First-principles data

We ran transition-state theory on r²SCAN+rVV10 (no better than guessing on published processes) on the initial uptake of RuO4 after the inhibitor ethanethiol (100 Pa; a layer with a one-molecule gap in each cell wherever it stays) on adsorbate-free Cu(111) against model SiOCH (methylated a-SiO$_2$, 2.8 Si-bound CH$_3$ and 1.4 OH per square nanometre) (precursor partial pressure 10 Pa) (remark: this method missed its lab check on sticking probabilities; first steps on ideal surfaces, not a film's selectivity; one patch of a glass that a learned potential made; the slab may have a lower form; this approach missed its lab check on selectivity) and found that its decadic logarithm of the uptake rate ratio r(Cu(111))/r(SiOCH) at 150 °C is 13.2.